Compound, Symmetry, Case, Method, Remark, Result
AgCrNi2, P4/mmm, -, BLYP, -, density of states N(E) averaged over approximately E_F ± 0.2 eV 1.019 states/eV per atom; ⟨v_F⟩ 2.980 10⁵ m/s
FeGeRhRu, F-43m, -, HSE12, -, density of states N(E) averaged over approximately E_F ± 0.2 eV 0.144 states/eV per atom; spin polarisation in the vicinity of the Fermi level 98.47 %; Hill-averaged shear modulus G_H 92.10 GPa; aggregate Young's modulus Y (VRH) 245.5 GPa; second-order elastic constant C11 332.1 GPa; second-order elastic constant C12 200.4 GPa
Y2NiZnSi2, Pmm2, at 10 GPa, AM05, doubtful: it relaxed to a cell whose proportions differ from the given one's by over 8%, density of states N(E) averaged over approximately E_F ± 0.2 eV 0.474 states/eV per atom
Ag5Pt, P-6m2, -, SCAN, -, density of states N(E) averaged over approximately E_F ± 0.2 eV 0.306 states/eV per atom
BCo2NiY, P4/mmm, fixed YRh2NiB cell, HSE, -, density of states N(E) averaged over approximately E_F ± 0.2 eV 0.321 states/eV per atom; spin polarisation in the vicinity of the Fermi level -24.45 %; maximum local spin moment 2.046 μ_B
sodium ozonide, P21, uniaxial [001] strain of -1%, OFR2, -, density of states N(E) averaged over approximately E_F ± 0.2 eV 1.150 states/eV per atom
ordered In0.8Al0.2P0.2Sb0.8, R3m, -, optB86b-vdW, -, density of states N(E) averaged over approximately E_F ± 0.2 eV 0.041 states/eV per atom
AuSi, Immm, -, HSE, -, density of states N(E) averaged over approximately E_F ± 0.2 eV 0.199 states/eV per atom; ⟨v_F⟩ 7.521 10⁵ m/s
ordered Zr0.5Ti0.5MoSi2, Pm, -, rev-vdW-DF2, -, density of states N(E) averaged over approximately E_F ± 0.2 eV 0.553 states/eV per atom
Ba2Zn, I4/mmm, -, DFT-LDA, -, density of states N(E) averaged over approximately E_F ± 0.2 eV 1.019 states/eV per atom; ⟨v_F⟩ 4.097 10⁵ m/s
LaS4Sc3, Pm-3m, "(001) biaxial strain, ε_∥ = +1.5%, ε_⊥ = 0", r²SCAN, -, "density of states N(E) averaged over approximately E_F ± 0.2 eV 0.606 states/eV per atom; energy difference ΔE with respect to the unstrained lattice 6.929 meV per atom; average in-plane normal stress (+ tensile, − compressive) 3.455 GPa"
Nb3Pt4, I4/mmm, -, HSE, -, density of states N(E) averaged over approximately E_F ± 0.2 eV 0.424 states/eV per atom
Ga3LaRh, I4mm, fixed LaRhSi3 cell, HSE, -, density of states N(E) averaged over approximately E_F ± 0.2 eV 0.458 states/eV per atom
CuLaPdZn, R3m, -3.6% isotropic strain within the (11-20) plane, optB88-vdW, -, "density of states N(E) averaged over approximately E_F ± 0.2 eV 0.540 states/eV per atom; ⟨v_F⟩ 5.224 10⁵ m/s; average in-plane normal stress (+ tensile, − compressive) -4.846 GPa"
cupric oxide, P42/mmc, uniaxial [100] strain of -0.8%, DFT-LDA, -, "density of states N(E) averaged over approximately E_F ± 0.2 eV 0.560 states/eV per atom; ⟨v_F⟩ 2.968 10⁵ m/s; energy difference ΔE with respect to the unstrained lattice 0.367 meV per atom; uniaxial stress (+ tensile, − compressive) -1.353 GPa"
Al4NiSi, P4/mmm, -, r²SCAN, -, density of states N(E) averaged over approximately E_F ± 0.2 eV 0.274 states/eV per atom
Mo3Rh, Pm-3n, on the lattice of Nb3Rh, LAK, -, density of states N(E) averaged over approximately E_F ± 0.2 eV 1.404 states/eV per atom
Al2InNi3, R-3m, -, r²SCAN, -, "density of states N(E) averaged over approximately E_F ± 0.2 eV 0.420 states/eV per atom; ħω_p (directional average) 4.330 eV; bare in-plane plasma frequency ω_p,ab 3.091 eV; c-axis unscreened plasma energy 6.093 eV; product of resistivity and electron mean free path, averaged over directions 15.67 10⁻¹⁶ Ω m²; (ρλ)_ab 29.37 10⁻¹⁶ Ω m²"
perovskite AlCTi3, -, -1.2% isotropic strain within the (001) plane, GGA-PBEsol, -, "density of states N(E) averaged over approximately E_F ± 0.2 eV 0.574 states/eV per atom; energy difference ΔE with respect to the unstrained lattice 5.132 meV per atom; average in-plane normal stress (+ tensile, − compressive) -4.949 GPa"
beta-tin, I41/amd, uniaxial [001] strain of -0.5%, HSE, -, "density of states N(E) averaged over approximately E_F ± 0.2 eV 0.414 states/eV per atom; ⟨v_F⟩ 14.43 10⁵ m/s; energy difference ΔE with respect to the unstrained lattice 0.117 meV per atom; uniaxial stress (+ tensile, − compressive) -0.408 GPa"
NbRuSi, P-6m2, -, MS1, -, density of states N(E) averaged over approximately E_F ± 0.2 eV 0.481 states/eV per atom; ⟨v_F⟩ 5.767 10⁵ m/s
C2Si2VW3, P3m1, -, HSE12s+SOC, -, density of states N(E) averaged over approximately E_F ± 0.2 eV 0.436 states/eV per atom
CdHf5, P4/mmm, -, GGA-PBEsol, -, density of states N(E) averaged over approximately E_F ± 0.2 eV 1.155 states/eV per atom; Hill-averaged shear modulus G_H 47.13 GPa; aggregate Young's modulus Y (VRH) 123.0 GPa; second-order elastic constant C11 174.6 GPa; second-order elastic constant C12 48.92 GPa; second-order elastic constant C13 88.67 GPa
WSn, P6/mmm, -, WC, -, density of states N(E) averaged over approximately E_F ± 0.2 eV 0.573 states/eV per atom